{"formula": "sinoite (Si₂N₂O)", "case": "complex of phosphorus replacing silicon and phosphorus replacing silicon, charge -2, atom: P with 1 O at 1.70 Å and 1 N at 1.83 Å, part of the defect", "xc": "r²SCAN ΔSCF", "remark": "such values missed their lab check, which had only other elements", "P 2p BE shift referenced to the phosphorus-on-silicon defect with charge +1 [eV]": -7.49, "initial-state term of ΔE_B(P 2p) (reference: P on the Si site, defect charge +1) [eV]": -6.98, "P 2p XPS shift due to final-state effects (referenced to phosphorus substituting for silicon in the +1 charge state) [eV]": -0.51}
{"formula": "quartz-type GeO₂", "case": "complex of a germanium vacancy and phosphorus replacing germanium, charge -1, atom: P with 4 O at 1.47 to 1.60 Å, part of the defect", "xc": "HSE06 ΔSCF on r²SCAN geometries", "remark": "such values missed their lab check, which had only other elements", "P 2p BE shift referenced to the phosphorus-on-germanium defect with charge +1 [eV]": -2.88}